Calculated properties

Within r²SCAN with half a core hole, an O atom (neighbours Zn at 1.90 Å (which has 4 O), Zn at 1.91 Å (4 O), Zn at 1.98 Å (4 O)) in amorphous 5:1:6 indium-gallium-zinc oxide (pristine structure from quench run 3, 1 eV line broadening, absolute energy scale set by the measured peak of ZnO) (remark: such values missed their lab check; a learned potential made the glass) is found to have an oxygen K-edge photoabsorption onset (defined by σ reaching 0.25 Mb) of 531.62 eV, an intensity-weighted mean energy of the O K-edge absorption (528–548 eV) of 538.44 eV, an O K-edge XAS peak position (1st of 3 peaks) of 533.7 eV, an O K-edge NEXAFS peak energy (2nd peak out of 3) of 536.0 eV and a hν at O K-edge XAS peak 3 of 3 of 543.7 eV.

Within LAK with a full core hole on r²SCAN geometries, an O atom (neighbours Ga at 1.80 Å (which has 4 O), Zn at 1.94 Å (4 O), Zn at 1.95 Å (4 O)) in amorphous InGaZnO4 cooled from the melt at 3 K/ps (pristine structure from quench run 1, 1 eV line broadening, absolute energy scale set by the measured peak of ZnO) (remark: such values missed their lab check; a learned potential made the glass) is found to have an oxygen K-edge photoabsorption onset (defined by σ reaching 0.25 Mb) of 532.22 eV, an intensity-weighted mean energy of the O K-edge absorption (528–548 eV) of 538.66 eV, an O K-edge XAS peak position (1st of 3 peaks) of 534.3 eV, an O K-edge NEXAFS peak energy (2nd peak out of 3) of 536.4 eV and a hν at O K-edge XAS peak 3 of 3 of 544.9 eV.

Within r²SCAN with half a core hole, an O atom (neighbours Zn at 2.04 Å (which has 5 O), In at 2.06 Å (5 O), In at 2.09 Å (5 O), Zn at 2.10 Å (5 O)) in amorphous In-Zn oxide (In:Zn = 1:1) (defect-free, quenched sample 4, 1 eV broadening, energy scale calibrated to ZnO's measured peak) (remark: such values missed their lab check; a learned potential made the glass) is found to have an oxygen K-edge photoabsorption onset (defined by σ reaching 0.25 Mb) of 531.52 eV, an intensity-weighted mean energy of the O K-edge absorption (528–548 eV) of 538.65 eV, an O K-edge XAS peak position (1st of 2 peaks) of 535.5 eV and an O K-edge NEXAFS peak energy (2nd peak out of 2) of 541.7 eV.

Within LAK with a full core hole on r²SCAN geometries, an O atom (neighbours Ga at 1.81 Å (which has 4 O), Zn at 2.03 Å (5 O), Zn at 2.03 Å (5 O), In at 2.49 Å (6 O)) in amorphous In-Ga-Zn oxide (In:Ga:Zn = 1:3:6) (defect-free, quenched sample 4, 1 eV broadening, energy scale calibrated to ZnO's measured peak) (remark: such values missed their lab check; a learned potential made the glass) is found to have an oxygen K-edge photoabsorption onset (defined by σ reaching 0.25 Mb) of 532.08 eV, an intensity-weighted mean energy of the O K-edge absorption (528–548 eV) of 538.51 eV, an O K-edge XAS peak position (1st of 2 peaks) of 533.9 eV and an O K-edge NEXAFS peak energy (2nd peak out of 2) of 539.7 eV.

An O atom (neighbours Ga at 1.81 Å (which has 4 O), In at 2.06 Å (6 O), In at 2.30 Å (6 O); 2.9 Å from the defect) at an O vacancy (charge 0; the missing O was bonded to 1 In and 2 Ga; nearest metals Ga at 1.6 Å, In at 2.2 Å, Ga at 3.1 Å, Ga at 3.7 Å and In at 3.8 Å) in amorphous In-Ga oxide (In:Ga = 1:1) (1 eV broadening, energy scale calibrated to ZnO's measured peak) was studied in r²SCAN with a full core hole (remark: such values missed their lab check; a learned potential made the glass), where its oxygen K-edge photoabsorption onset (defined by σ reaching 0.25 Mb) equals 531.54 eV, its intensity-weighted mean energy of the O K-edge absorption (528–548 eV) equals 538.01 eV, its O K-edge XAS peak position (1st of 3 peaks) equals 534.0 eV, its O K-edge NEXAFS peak energy (2nd peak out of 3) equals 537.1 eV and its hν at O K-edge XAS peak 3 of 3 equals 545.3 eV.

An O atom (neighbours In at 2.05 Å (which has 5 O), In at 2.14 Å (6 O), In at 2.20 Å (6 O)) in amorphous 2:1:1 indium-gallium-zinc oxide (pristine structure from quench run 1, 1 eV line broadening, absolute energy scale set by the measured peak of ZnO) was studied in r²SCAN with a full core hole (remark: such values missed their lab check; a learned potential made the glass), where its oxygen K-edge photoabsorption onset (defined by σ reaching 0.25 Mb) equals 531.28 eV, its intensity-weighted mean energy of the O K-edge absorption (528–548 eV) equals 538.27 eV, its O K-edge XAS peak position (1st of 3 peaks) equals 533.2 eV, its O K-edge NEXAFS peak energy (2nd peak out of 3) equals 540.2 eV and its hν at O K-edge XAS peak 3 of 3 equals 545.5 eV.

An O atom (neighbours Zn at 1.91 Å (which has 3 O), Zn at 2.00 Å (4 O), Zn at 2.01 Å (4 O), In at 2.14 Å (5 O); 3.08 Å from the defect) at an O vacancy (charge +2; the missing O was bonded to 2 In and 2 Zn; nearest metals In at 2.2 Å, Zn at 2.5 Å, Zn at 2.5 Å, In at 2.7 Å and In at 3.2 Å) in amorphous In-Zn oxide (In:Zn = 1:3) (1 eV broadening, energy scale calibrated to ZnO's measured peak) was studied in LAK with a full core hole on r²SCAN geometries (remark: such values missed their lab check; a learned potential made the glass), where its oxygen K-edge photoabsorption onset (defined by σ reaching 0.25 Mb) equals 531.77 eV, its intensity-weighted mean energy of the O K-edge absorption (528–548 eV) equals 538.63 eV, its O K-edge XAS peak position (1st of 2 peaks) equals 533.7 eV and its O K-edge NEXAFS peak energy (2nd peak out of 2) equals 541.8 eV.

An O atom (neighbours Ga at 1.84 Å (which has 5 O), In at 2.10 Å (5 O), In at 2.11 Å (5 O)) in amorphous In-Ga-Zn oxide (In:Ga:Zn = 5:1:3) (defect-free, quenched sample 4, 1 eV broadening, energy scale calibrated to ZnO's measured peak) was studied in LAK with a full core hole on r²SCAN geometries (remark: such values missed their lab check; a learned potential made the glass), where its oxygen K-edge photoabsorption onset (defined by σ reaching 0.25 Mb) equals 531.89 eV, its intensity-weighted mean energy of the O K-edge absorption (528–548 eV) equals 538.41 eV, its O K-edge XAS peak position (1st of 3 peaks) equals 534.8 eV, its O K-edge NEXAFS peak energy (2nd peak out of 3) equals 536.4 eV and its hν at O K-edge XAS peak 3 of 3 equals 538.1 eV.